DFT results

ZnxNi1−xO (x = 0.625) in P63mc, statistically disordered mixed crystal
functional: r2SCAN
remark: The cell didn't keep the structure that is given, since it was strained by 4%, so its values are those of a distorted form
formation enthalpy: -1.33 eV atom⁻¹

TaNb4 in I4/m
functional: r2SCAN
formation enthalpy: 0.00 eV atom⁻¹

NiNb2O6 in Pbcn
functional: r2SCAN+U
formation enthalpy: -2.65 eV atom⁻¹

Ni0.5Co0.5Ta2O6 in P42/mnm, random alloy
functional: r2SCAN+U
formation enthalpy: -2.81 eV atom⁻¹

GaAlN2 in Pmc21
functional: r2SCAN
formation enthalpy: -1.14 eV atom⁻¹

HfNbC2 in R-3m
functional: r2SCAN
formation enthalpy: -0.88 eV atom⁻¹

CuGaS1.25Se0.75 in I-42d, random alloy
functional: r2SCAN
formation enthalpy: -0.65 eV atom⁻¹

Y2GeBr2 in R-3m
functional: r2SCAN+rVV10
formation enthalpy: -1.70 eV atom⁻¹

Y2Hf2N3 in C2/m
functional: r2SCAN
formation enthalpy: -1.67 eV atom⁻¹

BP1−xAsx (x = 0.246) in F-43m, statistically disordered mixed crystal
functional: r2SCAN
formation enthalpy: -0.38 eV atom⁻¹

Rb2NaAl6F21 in C2
functional: r2SCAN
formation enthalpy: -3.74 eV atom⁻¹

InxMo1−xP (x = 0.625) in F-43m, statistically disordered mixed crystal
functional: r2SCAN+rVV10
remark: The cell didn't keep the structure that is given, since its atoms lie 0.42 Å (rms) from their sites, so its values are those of a distorted form
formation enthalpy: -0.09 eV atom⁻¹

MnP-type tungsten phosphide in Pnma
functional: r2SCAN
formation enthalpy: -0.39 eV atom⁻¹

Mo(S1−xTex)2 (x = 0.3635) in R3m, statistically disordered mixed crystal
functional: r2SCAN+rVV10
formation enthalpy: -0.71 eV atom⁻¹

YCo3O6 in C2/m
functional: r2SCAN
formation enthalpy: -1.96 eV atom⁻¹

RbTl2PaCl8 in P2/m
functional: r2SCAN+rVV10
formation enthalpy: -1.85 eV atom⁻¹

LiSn2BrCl4 in C2/m
functional: r2SCAN+rVV10
formation enthalpy: -1.34 eV atom⁻¹

LaBiOSe2 in P4/nmm
functional: r2SCAN+rVV10
formation enthalpy: -1.94 eV atom⁻¹

Co2Ta9S6 in P-62m
functional: r2SCAN
formation enthalpy: -0.83 eV atom⁻¹

CmI3 in R-3
functional: r2SCAN+rVV10
formation enthalpy: -1.52 eV atom⁻¹

dicalcium cuprate in Immm
functional: r2SCAN
formation enthalpy: -2.42 eV atom⁻¹

CoxZn1−xTiO3 (x = 0.5) in R-3, statistically disordered mixed crystal
functional: r2SCAN+U
formation enthalpy: -2.59 eV atom⁻¹

wollastonite-2M (calcium metasilicate)
functional: r2SCAN
formation enthalpy: -3.28 eV atom⁻¹
experimental value: CaSiO3 (α (cyclowollastonite), P-1): formation enthalpy = -1628.4 kJ/mol, or -3.3754 eV/atom (298.15 K)

orthorhombic cobalt monophosphide
functional: r2SCAN
formation enthalpy: -0.51 eV atom⁻¹
experimental value: formation enthalpy = -34 kcal/mol (298 K)

PbZrxHf1−xO3 (x = 0.5) in Pbam, statistically disordered mixed crystal
functional: r2SCAN
formation enthalpy: -2.74 eV atom⁻¹

Sc3SeS2 in Immm
functional: r2SCAN
formation enthalpy: -2.00 eV atom⁻¹

Cu2NiF5 in Cmcm
functional: r2SCAN
formation enthalpy: -1.75 eV atom⁻¹

CdxZn1−xGeAs2 (x = 0.125) in I-42d, statistically disordered mixed crystal
functional: r2SCAN+rVV10
formation enthalpy: -0.20 eV atom⁻¹

tantalum diarsenide in C2/m
functional: r2SCAN
formation enthalpy: -0.54 eV atom⁻¹

Ba3(BO3)As in P63/mmc
functional: r2SCAN
formation enthalpy: -2.54 eV atom⁻¹

In0.875V0.125N in P63mc, random alloy
functional: r2SCAN
formation enthalpy: -0.18 eV atom⁻¹

SrIn(BF4)F2 in P1
functional: r2SCAN+rVV10
formation enthalpy: -3.17 eV atom⁻¹